Computed values

r2SCAN+rVV10 gives tetragonal CdCsSb (P4/nmm) a ρ of 5.67 g/cc, a decomposition energy (negative if stable) of -83 meV/atom, a cohesive energy of 2.17 eV/atom and a density of states at the Fermi level of 0.09 per eV per atom.
r2SCAN+U gives monoclinic CdF4Fe (C2/c) a ρ of 5.37 g/cc.